the reaction cyclo[C(C(C)(CH3))CHCHC(CH2)CHCH]* → cyclo[C(C(C)(CH2))CHCHC(CH2)CHCH]* + H* on Ru(0001) | harmonic transition-state theory on rev-vdW-DF2 (remark: this method missed its lab check on barriers) | log10 of the forward rate constant in s⁻¹ (200 °C) 5.9 | log10 of the forward rate constant in s⁻¹ (300 °C) 7.1 | log10 of the forward rate constant in s⁻¹ (400 °C) 7.9 | log10 of the backward rate constant in s⁻¹ (300 °C, per site at unit coverages) 7.0
Be + V system (two neutral atoms in free space), lowest electronic state found, relative to the separate atoms | scalar-relativistic ωB97M-V (remark: not checked against measurements) | interaction energy (0.07 Å apart) 11607.9 eV | interaction energy (0.1 Å apart) 6851.2 eV | interaction energy (0.125 Å apart) 4822.2 eV | interaction energy (0.15 Å apart) 3569.3 eV | interaction energy (0.2 Å apart) 2127.6 eV | interaction energy (0.25 Å apart) 1345.6 eV
tetragonal Hg2Rh in P4/mmm, #123, r2SCAN structure | PBEsol | mean Fermi velocity 8.51 ×10⁵ m/s
solid C12H28GeN2S3 (SMILES CN(C)CC(C)(C)[S][Ge]1([S-])[S]C(C)(C)C[N+]1(C)C), molecular crystal, space group P21/c, 4 formula units per primitive cell | r2SCAN-D4//rev-vdW-DF2 (remark: the same calculation in rev-vdW-DF2 missed its lab check on differences between like compounds) | static sublimation energy (no vibrations) 124.6 kJ/mol | sublimation enthalpy at 298 K (estimated as the static energy minus 2RT) 119.6 kJ/mol | D4 dispersion part of the static sublimation energy 75.2 kJ/mol